When an O atom (bonded to 1 In and 3 Zn; 2.74 Å from the defect) at interstitial H (charge -1; as H on metal; nearest metals In at 1.9 Å, In at 2.0 Å, Zn at 3.3 Å, Zn at 3.3 Å and Ga at 3.3 Å) in InGaZnO$_{4}$ with an amorphous structure is calculated with HSE06 on r²SCAN geometries (remark: such values missed their lab check; a learned potential made the glass; usually not the lowest form at this charge), the quadrupole coupling C_Q of ¹⁷O is 1.64 MHz.

When the band of the skeletal bend at CH bonded to two C and Hf (mixed with the skeletal bend at Hf bonded to five C, two N and O; bend of CH bonded to two C and Hf; the higher in wavenumber of 2 such; 2 modes per cell) at the reacting site before the step O-H* + O-Hf(C5H5)(NMe2)2* → (O)2Hf(C5H5)(NMe2)* + HNMe2 (earlier: HfCp(NMe2)3 binds at O-H and loses NMe2 as HNMe2) on amorphous SiO$_{2}$ with 4.1 OH/nm² (supercell cross-section 1.5 nm²) is calculated with PBEsol (remark: such values missed their lab check in r2SCAN+rVV10; one small patch, and a learned potential made the glass), the harmonic wavenumber (intensity-weighted mean) is 830 cm-1.